DFT results

- bare W(110) slab, reaction [C6H6N]* + HfCl4 → Cl* + [C6H6N]HfCl3* at a full inhibitor layer of aniline (bound by aniline → C6H6N* + ½ H2; 2.7 per nm²), supercell area 1.48 nm², p_gas = 10 Pa: transition-state theory on rev-vdW-DF2//r2SCAN+rVV10 (remark: not checked against measurements; from a constrained structure, not a true saddle; with estimated vibrations) log10(k/s⁻¹) from the adsorbed state at 250 °C 12.2, log10 k_r (reverse reaction, k_r in s⁻¹) at 250 °C 8.3, log10 of the site-normalized forward reaction rate in s⁻¹ at 250 °C, treating the reaction as irreversible 2.9
- aminated monoclinic HfO2(001), with 3.8 bridging NH2 and 3.8 bridging OH per nm², reaction Hf(NMe2)4 → HfC8H24N4(H)* (in which the surface's O-H bond parts, with what it took from the surface in brackets; Hf(NMe2)4 = tetrakis(dimethylamido)hafnium), 1.06 nm² cell, gas at 10 Pa: transition-state theory on rev-vdW-DF2//r2SCAN+rVV10 (remark: this method missed its lab check on sticking probabilities; crowded by its periodic images; the slab has a lower form; with estimated vibrations) log10(k/s⁻¹) from the adsorbed state at 250 °C 12.1
- TiN(111), with a full layer of O in the places of the next N, and H on one O in three, reaction O-[C6H11]* + Ru(EtCp)2 → O-Ru(EtCp)* + [C6H11]EtCp (Ru(EtCp)2 = bis(ethylcyclopentadienyl)ruthenium) at a full inhibitor layer of 3-hexyne (bound by hexyne + H* → C6H11*; 3.1 per nm²), 1.62 nm² cell, gas at 10 Pa: transition-state theory on optB88-vdW//r2SCAN+rVV10 (remark: not checked against measurements; from a constrained structure, not a true saddle; other bonds change too; with estimated vibrations) log10(k/s⁻¹) from the adsorbed state at 250 °C -52.8
- bare Mo(110), reaction Al(iBu)3 → Al(iBu)2* + iBu* (Al(iBu)3 = triisobutylaluminium) at a full inhibitor layer of aniline (bound by aniline → C6H6N* + ½ H2; 2.6 per nm²), 1.54 nm² cell, gas at 10 Pa: transition-state theory on optB88-vdW//r2SCAN+rVV10 (remark: not checked against measurements; from a constrained structure, not a true saddle; with estimated vibrations) log10(k/s⁻¹) from the adsorbed state at 250 °C -26.0
- dried a-SiO₂ with strained, exposed Si sites and 1.4 free OH/nm², reaction O-H* + Hf(MeCp)2Me(OMe) → O-Hf(MeCp)2Me* + MeOH (Hf(MeCp)2Me(OMe) = methoxo(methyl)bis(methylcyclopentadienyl)hafnium), supercell area 1.45 nm², p_gas = 10 Pa: transition-state theory on rev-vdW-DF2//r2SCAN+rVV10 (remark: this method missed its lab check on sticking probabilities; one patch of a glass that a learned potential made; the slab has a lower form; with estimated vibrations) log10(k/s⁻¹) from the adsorbed state at 250 °C 1.3
- bare Co(0001), reaction RuCp2 → Ru(C5H5)* + C5H5* (RuCp2 = bis(cyclopentadienyl)ruthenium), 0.84 nm² cell, gas at 10 Pa: transition-state theory on optB88-vdW//r2SCAN+rVV10 (remark: r2SCAN+rVV10 missed its lab check on sticking probabilities; a higher saddle may lie on the way; crowded by its periodic images; the adsorbed molecule has a nearly broken bond) log10(k/s⁻¹) from the adsorbed state at 250 °C 4.5
- bare Cu(111) slab, reaction Ru(tmm)(CO)3 → Ru(tmm)(CO)2* + CO* (Ru(tmm)(CO)3 = tricarbonyl(trimethylenemethane)ruthenium) at a full inhibitor layer of methanesulfonic acid (bound by MeSO3H → CH3SO3* + ½ H2; 5.4 per nm²), less one molecule per cell,, supercell area 1.48 nm², p_gas = 10 Pa: transition-state theory on optB88-vdW//r2SCAN+rVV10 (remark: not checked against measurements; from a constrained structure, not a true saddle; the inhibitors move aside, over an unknown barrier; the reference layer relaxed to a lower form; with estimated vibrations) log10(k/s⁻¹) from the adsorbed state at 250 °C -8.7
- bare Ru(0001) slab, reaction Ru(acac)3 → Ru(acac)2* + acac* (Ru(acac)3 = tris(acetylacetonato)ruthenium) at a full inhibitor layer of aniline (bound by aniline → C6H6N* + ½ H2; 1.9 per nm²), supercell area 1.57 nm², p_gas = 10 Pa: transition-state theory on optB88-vdW//r2SCAN+rVV10 (remark: not checked against measurements; an unconfirmed saddle; its electronic state is in doubt; with estimated vibrations) log10(k/s⁻¹) from the adsorbed state at 250 °C -3.9
- Si₀.₅Ge₀.₅(100)-(2×1):H (1 H per dimer atom), reaction Ge-H* + MoF6 → Ge-F* + MoHF5, supercell area 1.22 nm², p_gas = 10 Pa: transition-state theory on rev-vdW-DF2//r2SCAN+rVV10 (remark: this method missed its lab check on sticking probabilities; a higher saddle may lie on the way; an electron probably moves on adsorption; one random arrangement of the alloy; the path was followed in a higher electronic state; with estimated vibrations) log10(k/s⁻¹) from the adsorbed state at 250 °C 1.4
- Si(100)-(2×1) surface with one OH and one H per dimer and all OH groups aligned on one side of the row, reaction Si-H* + Ru(dmbd)(CO)3 → Si-Ru(CO)3(dmbd·H)* (Ru(dmbd)(CO)3 = tricarbonyl(2,3-dimethylbutadiene)ruthenium), supercell area 1.18 nm², p_gas = 10 Pa: transition-state theory on rev-vdW-DF2//r2SCAN+rVV10 (remark: this method missed its lab check on sticking probabilities; the saddle may be that of another motion; with estimated vibrations) log10(k/s⁻¹) from the adsorbed state at 250 °C -1.1
- model native oxide of Mo: a-MoO₃, 4.1 OH nm⁻², reaction O-[C4H12NSi]* + MoO2Cl2 → O-MoOCl2(O[C4H12NSi])* at a full inhibitor layer of bis(dimethylamino)dimethylsilane (bound by SiMe2(NMe2)2 + H* → SiC4H12N* + C2H7N; 2.0 per nm²), supercell area 1.46 nm², p_gas = 10 Pa: transition-state theory on optB88-vdW//r2SCAN+rVV10 (remark: not checked against measurements; one patch of a glass that a learned potential made; with estimated vibrations) log10(k/s⁻¹) from the adsorbed state at 400 °C 1.4